Compound & System & Theory & Remark & Result \\
\hline
amorphous In-Ga-Zn oxide (In:Ga:Zn = 4:2:3) & O atom (bonded to 1 In and 2 Ga; 3.56 Å from the defect) at an O vacancy holding one H (charge -1; as H on metal; the missing O was bonded to 3 In; nearest metals In at 1.7 Å, In at 2.1 Å, In at 2.3 Å, Ga at 3.0 Å and Zn at 3.1 Å) & DFT (r2SCAN) & such values missed their lab check; a learned potential made the glass; it may ionize in a larger cell; metals trap two of the electrons, and in HSE06 such forms are almost never as stable as charge +1 & oxygen-17 quadrupolar coupling C_Q 5.44 MHz; EFG tensor asymmetry 0.23 \\
Si(100)-(2×1), with one H on each dimer atom & band of the Si-H stretch of SiH bonded to three Si (2 modes per cell) at the reacting site after the step Si-H* + Hf(NEtMe)4 → Si-Hf(NEtMe)3* + HNEtMe, 1.2 nm² cell & r²SCAN+rVV10 & the product may have lower forms & mean bond distance of the stretching bonds 1.496 Å; Cartesian interatomic force constant along the bond 15.7 eV/Å² \\